clean Si(001)-(2×1) with rebonded SB steps, reaction SiH3CH3(g) → SiH2CH3* + H* (dissociative adsorption) at two neighbouring rebonded atoms at a step's foot (bare Si and bare Si), surface cell area 4.73 nm² by transition-state theory on RPBE//r²SCAN+rVV10 (remark: r2SCAN+rVV10 missed its lab check on barriers; the steps were kept buckled, though a level form with spins is lower in some methods) => decadic logarithm of the rate per available site in 1/s, from the gas phase over the barrier, at 1 Torr and 400 °C 0.2, decadic logarithm of the rate per available site in 1/s, from the gas phase over the barrier, at 1 Torr and 600 °C 0.7, decadic logarithm of the rate per available site in 1/s, from the gas phase over the barrier, at 1 Torr and 800 °C 1.0, decadic logarithm of the rate per available site in 1/s, from the gas phase over the barrier, at 1 Torr and 1000 °C 1.2